Crystal	Space group	Case	Theory	Remark	Result
TiTaSn	-	film, in (001) orientation,, thickness ~7 Å, Sb replacing the outermost Sn atoms	r2SCAN meta-GGA	-	mean density of states in a window of roughly ±0.2 eV centred on E$_{F}$ 0.639 states/eV per atom
ScRhAu$_{2}$(100) surface	I4/mmm	9.7 Å slab	DFT-LDA	-	mean density of states in a window of roughly ±0.2 eV centred on E$_{F}$ 0.562 states/eV per atom
Zr$_{2}$TiN$_{2}$(100) surface	C2/m	9.2 Å slab	mBEEF	-	mean density of states in a window of roughly ±0.2 eV centred on E$_{F}$ 0.801 states/eV per atom
Ba$_{2}$NiP	R3m	point defect $\mathrm{La_{Ba}}$ (site 2 of 2), 1 of 14 replaced	PBEsol+DMFT	-	max. long-lived d moment (PM state) 0.070 Bohr magnetons; max. d-shell μ$_{inst}$ 0.931 Bohr magnetons
Ag$_{2}$Ga$_{4}$As$_{2}$SeS$_{3}$	C2	-	DFT (PBEsol)	-	polycrystalline transverse sound velocity 2.260 km s⁻¹; Debye temperature derived from elastic moduli 268.6 K
HfPdNiAl	P$\bar{3}$m1	point defect $\mathrm{Al_{i}}^{0}$, periodic cell with 32 atoms	HSE06 hybrid DFT	-	mean density of states in a window of roughly ±0.4 eV centred on E$_{F}$ 0.360 states/eV per atom
Hf$_{3}$Co$_{2}$Zn$_{3}$(10$\bar{1}$0) surface	P$\bar{6}$2m	11.6 Å slab	DFT (PBEsol)	-	mean density of states in a window of roughly ±0.2 eV centred on E$_{F}$ 0.744 states/eV per atom
ZnSnBi2	I-42d	(110) surface, 9.1 Å film	HSE06 hybrid DFT	-	VBM depth below vacuum 4.41 eV
V$_{2}$Pt(001) surface	Fmmm	17.6 Å slab	DFT-LDA	doubtful: it includes the strain energy of another functional's geometry	surface energy σ 3.62 J m⁻²
BeZnCd$_{4}$Te$_{6}$	Cm	-	PET-MAD-S 1.6 (machine-learned potential)	-	formation energy -0.56 eV/atom
WMoS4	Cm	sheet, 1 layer	HSE06+D3	-	VBM depth below vacuum 6.22 eV
Cd$_{2}$Zn$_{2}$S$_{3}$Se	Fmm2	-	r2SCAN meta-GGA	-	lattice parameter a 7.979 angstrom; unit cell dimension b 8.034 angstrom; lattice parameter c 11.53 angstrom